## CdZn₂O₃ in Imm2, no. 44, (001) biaxial strain, ε∥ = +1.5%, ε⊥ = 0
PET-MAD-S 1.6 (machine-learned potential) results
remark: without LO-TO splitting
highest Γ-point phonon frequency: 519 cm⁻¹

## MgZn₄O₅ in P3m1, no. 156, under uniaxial strain of +1% in the [11̄00] direction
PBEsol results
volume: 11.9 Å³/atom